Calculated properties

B2GP-PLYP-D3(BJ)//ωB97X-D3(BJ) run on the gas-phase ion-pair formation e⁻ + Sb(NMe2)3 → Sb(NMe2)2⁺ + NMe2⁻ + e⁻ (remark: not checked against measurements) finished: minimum energy thermochemically required for the reaction at 0 K = 7.78 eV